{"formula": "V_In defect in the interface region of Al₂O₃ on In₀.₅Ga₀.₅As(110)", "case": "7.0 Å into In₀.₅Ga₀.₅As from interface 2, lower (110) face of In₀.₅Ga₀.₅As against Al₂O₃, site bonded to 4 As", "xc": "TASK", "remark": "one site in one model; the defect moves or rebonds away from this site; the same calculation in HSE06 missed its lab check", "Fermi level position above the In₀.₅Ga₀.₅As VBM where the stable charge state changes between +1 and -2 [eV]": 0.26}